Compound & Space group & Method & Result \\
\hline
C$_{12}$H$_{17}$NO$_{4}$ & C2/c, #15 & r2SCAN+rVV10 & elastic constant (C44) 28.2 GPa; elastic constant (C55) 3.5 GPa; elastic constant (C66) 4.8 GPa; elastic constant (C15) 0.3 GPa; elastic constant (C25) -0.7 GPa; elastic constant (C35) 1.9 GPa \\
calcium-ferrite-type CaGa$_{2}$O$_{4}$ & - & r2SCAN & elastic constant (C11) 310 GPa; elastic constant (C12) 98.2 GPa; elastic constant (C13) 126 GPa; elastic constant (C22) 373 GPa; elastic constant (C23) 125 GPa; elastic constant (C33) 332 GPa \\
Nb$_{6}$FeAl & Pm$\bar{3}$, #200 & r2SCAN & elastic constant (C11) 323 GPa; elastic constant (C12) 92.8 GPa; elastic constant (C44) 63.5 GPa \\
Sc4W2In3C3 & C2/c & r2SCAN & elastic constant (C11) 252 GPa; elastic constant (C12) 64.5 GPa; elastic constant (C13) 70.4 GPa; elastic constant (C22) 246 GPa; elastic constant (C23) 71.7 GPa; elastic constant (C33) 224 GPa \\